First-principles data

r2SCAN+rVV10 gives monoclinic (P21/c) ZrO2 with La on 12.5% of the cation sites and Nb on 12.5% of the cation sites (stress-free, one quasi-random Zr24La4Nb4O64 cell) an effective coordination number of O of 3.2 and a mean bond length of O of 2.143 Å.
r2SCAN+rVV10 gives Pca2₁ HfO2 with Y on 3.12% and Nb on 3.12% of the cation sites (stress-free, one quasi-random Hf30YNbO64 cell) an effective coordination number of O of 3.4 and a mean bond length of O of 2.129 Å.
r2SCAN+rVV10 predicts that P21/c Hf0.5Zr0.5O2 with 6.25% of the cations replaced by B, charge-balanced by O vacancies at 1.56% site concentration (stress-free, one quasi-random Hf15Zr15B2O63 cell) has an effective coordination number of O of 3.1 and a mean bond length of O of 2.053 Å.
r2SCAN+rVV10 gives La/Ta-codoped HfO2 in the antipolar Pbca phase, 3.12 cation% La and 3.12 cation% Ta (stress-free, one quasi-random Hf30LaTaO64 cell) an effective coordination number of O of 3.4 and a mean bond length of O of 2.132 Å.
r2SCAN+rVV10 predicts that zinc-blende-type ZnO alloyed with Li and B at cation fractions of 16.7% and 16.7%, respectively (stress-free, one quasi-random Zn32Li8B8O48 cell) has an effective coordination number of O of 2.5 and a mean bond length of O of 1.673 Å.
r2SCAN+rVV10 gives antipolar orthorhombic (Pbca) HfO2 with La on 6.25% of the cation sites and W on 3.12% of the cation sites (stress-free, one quasi-random Hf29La2WO64 cell) an effective coordination number of O of 3.3 and a mean bond length of O of 2.131 Å.
r2SCAN+rVV10 gives P21/c Hf0.5Zr0.5O2 with 3.12% of the cations replaced by Ba, charge-balanced by O vacancies at 1.56% site concentration (clamped to the polar phase's (001) plane at 0% biaxial strain, in its own lowest orientation, one quasi-random Zr16Hf15BaO63 cell) an effective coordination number of O of 3.3 and a mean bond length of O of 2.132 Å.
r2SCAN+rVV10 predicts that P21/c Hf0.75Zr0.25O2 with 6.25% of the cations replaced by Sc, charge-balanced by O vacancies at 1.56% site concentration (stress-free, one quasi-random Hf23Zr7Sc2O63 cell) has an effective coordination number of O of 3.4 and a mean bond length of O of 2.128 Å.
r2SCAN+rVV10 predicts that polar orthorhombic Hf0.5Zr0.5O2 (space group 29) with cation-site Ca at 3.12% and compensating O vacancies on 1.56% of the O sublattice (clamped to the polar phase's (001) plane at -1% biaxial strain, in its own lowest orientation, one quasi-random Zr16Hf15CaO63 cell) has an effective coordination number of O of 3.4 and a mean bond length of O of 2.129 Å.
r2SCAN+rVV10 predicts that P21/c Hf0.5Zr0.5O2 with 3.12% of the cations replaced by Sr, charge-balanced by O vacancies at 1.56% site concentration (stress-free, one quasi-random Zr16Hf15SrO63 cell) has an effective coordination number of O of 3.4 and a mean bond length of O of 2.135 Å.
r2SCAN+rVV10 gives polar orthorhombic Hf0.5Zr0.5O2 (space group 29) with cation-site Mg at 3.12% and compensating O vacancies on 1.56% of the O sublattice ((001) film at -1% biaxial strain, one quasi-random Zr16Hf15MgO63 cell) an effective coordination number of O of 3.4 and a mean bond length of O of 2.126 Å.
r2SCAN+rVV10 predicts that tetragonal (P42/nmc) Hf0.5Zr0.5O2 with Sc on 12.5% of the cation sites and compensating vacancies on 3.12% of the O sites (clamped to the polar phase's (001) plane at 0% biaxial strain, in its own lowest orientation, one quasi-random Hf14Zr14Sc4O62 cell) has an effective coordination number of O of 3.4 and a mean bond length of O of 2.144 Å.
r2SCAN+rVV10 predicts that (La,Ti):ZrO2, tetragonal P42/nmc, 6.25% La plus 3.12% Ti cation-site substitution with compensating vacancies on 1.56% of O sites (stress-free, one quasi-random Zr29La2TiO63 cell) has an effective coordination number of O of 3.3 and a mean bond length of O of 2.149 Å.
r2SCAN+rVV10 predicts that P42/nmc-phase Hf0.5Zr0.5O2 whose cation sites are 3.12% Sr and whose O sites are 1.56% vacant, the vacancies compensating the dopant (clamped to the polar phase's (001) plane at -1% biaxial strain, in its own lowest orientation, one quasi-random Zr16Hf15SrO63 cell) has an effective coordination number of O of 3.3 and a mean bond length of O of 2.139 Å.
r2SCAN+rVV10 predicts that polar orthorhombic Hf0.5Zr0.5O2 (space group 29) with cation-site Sc at 12.5% and compensating O vacancies on 3.12% of the O sublattice (stress-free, one quasi-random Hf14Zr14Sc4O62 cell) has an effective coordination number of O of 3.4 and a mean bond length of O of 2.133 Å.
r2SCAN+rVV10 gives P21/c Hf0.5Zr0.5O2 with 9.38% of the cations replaced by Ba, charge-balanced by O vacancies at 4.69% site concentration (stress-free, one quasi-random Zr15Hf14Ba3O61 cell) an effective coordination number of O of 3.2 and a mean bond length of O of 2.129 Å.